First-principles data

compound  case  theory  remark  result
Gd-doped polar orthorhombic HfO2 (Pca2₁) with Gd on 12.5% of cation sites and charge-compensating vacancies on 3.12% of O sites  stress-free, one quasi-random Hf28Gd4O62 cell, uniform polarization reversal with the polar and spacer layers swapping roles  HSE06 on r2SCAN+rVV10 geometries  not checked against measurements  switching barrier 46.9 meV per formula unit
an isolated pair of neutral Rb and Ir atoms  lowest electronic state found, classical scattering by the repulsive part of the potential, Ir striking Rb at rest, by laboratory energy  scalar-relativistic r2SCAN  not checked against measurements  nuclear stopping cross section (at 325 eV) 681 eV Å²; nuclear stopping cross section (at 975 eV) 1350 eV Å²; nuclear stopping cross section (at 3249 eV) 2610 eV Å²; nuclear stopping cross section (at 9747 eV) 4310 eV Å²